DFT results

According to r²SCAN+rVV10, Na₂ThBr₄Cl₂(001) surface [No. 136] has a semi-local DFT ionization potential (IP) of 7.05 eV and an E_vac − E_CBM (semilocal DFT) of 2.68 eV.